{"compound": "TiN(100) surface without adsorbates", "system": "reaction SiHCl3 → SiHCl2* + Cl* (dissociative adsorption), lateral cell area of 1.16 nm²", "method": "r²SCAN+rVV10", "R(Si-Cl) in the transition-state geometry, bond broken [Å]": 3.53, "lower bound on ν‡ (imaginary mode, absolute value) [cm-1]": 55}
{"compound": "Si(100)-(2×1), with one F on each dimer atom", "system": "etch step (*Si)2(*SiF)SiF + Cl2(g) → (*Si)2SiClF + *SiClF (Cl2 breaking the Si-Si dimer bond), 1.18 nm² cell", "method": "r²SCAN+rVV10", "Si-Cl bond length at the saddle point, shorter of two new bonds [Å]": 2.64, "transition-state Si-Cl distance, longer of the two bonds made [Å]": 4.60, "scissile Cl–Cl bond length in the transition-state geometry [Å]": 2.13, "scissile Si–Si bond length in the transition-state geometry [Å]": 2.66}
{"compound": "H-terminated Ge(111) (one H per surface Ge atom)", "system": "etch step (*Ge)SiH(OH)2 + HCl(g) → *GeH + SiHCl(OH)2(g) (HCl breaking the last Si-Ge back bond), 1.25 nm² slab model", "method": "r²SCAN+rVV10", "Si-Cl distance at the transition state (a bond that the reaction forms) [Å]": 2.80, "Ge-H distance at the transition state (a bond that the reaction forms) [Å]": 1.82, "chlorine–hydrogen separation in the transition state for the bond that breaks [Å]": 1.79, "silicon–germanium separation in the transition state for the bond that breaks [Å]": 2.72, "lower bound for the imaginary wavenumber at the transition state [cm-1]": 583}